r2SCAN+rVV10 gives a Si atom (in C8H21N2Si; bonded to H and 2 N, and to O of the surface) of reacted SiH2(NHtBu)2 (split into C8H21N2Si (on Cu and O) and OH (with O from the slab, with no bond to the surface)) on bare Cu2O(111) (coverage 0.81 per nm²) (remark: another termination may be more stable; the surface is metastable, as it has a lower form; includes a rearrangement of the slab; other products may be lower) a bond length d(Si-H) of 1.47 Å, a smallest bond length d(Si–N) of 1.70 Å, a maximum Si–N bond length of 1.81 Å, a length of the Si-O bond to the substrate of 1.63 Å and a Δz above the uppermost heavy atom of the adsorbate-free surface of 2.4 Å.

r2SCAN+rVV10 gives a Si atom (in C4H11NSi; bonded to H and N, and to O and Ru of the surface) of reacted SiH3(NEt2) (split into C4H11NSi (on O and Ru) and 2 × H (on Ru)) on Ru(0001), with a quarter layer of O in hcp hollows (2×2) (coverage 0.99 per nm²) (remark: other products may be lower) a bond length d(Si-H) of 1.49 Å, a bond length d(Si-N) of 1.83 Å, a length of the Si-O bond to the substrate of 1.63 Å, a length of the Si-Ru bond to the substrate of 2.41 Å and a Δz above the uppermost heavy atom of the adsorbate-free surface of 1.0 Å.